[r2SCAN on r2SCAN+rVV10 geometries] pristine monoclinic HfO2(-111), surface O atom (bonded to 2 Hf, and to Ti of the adsorbate; 0.1 Å above the adsorbate-free surface's top heavy atom) beside the adsorbed product of the step Ti(OiPr)4 → Ti(OiPr)3* + OiPr*, areal coverage of 0.76 per square nanometer (remark: the product may have lower forms): ground-state Bader charge of O = -1.21 e, Bader charge on O in the core-hole state, including the charge of the hole = -0.77 e
[r2SCAN on r2SCAN+rVV10 geometries] (-111)-oriented monoclinic ZrO2 after surface hydroxylation (4.5 × 10¹⁴ OH/cm² in bridging sites), surface O atom (bonded to H and 3 Zr; donating an H bond to Cl; 0.7 Å below the adsorbate-free surface's top heavy atom) beside intact adsorbed TaCl5, areal coverage of 0.75 per square nanometer (remark: a bond of the surface opens): ground-state Bader charge of O = -1.37 e, Bader charge on O in the core-hole state, including the charge of the hole = -0.89 e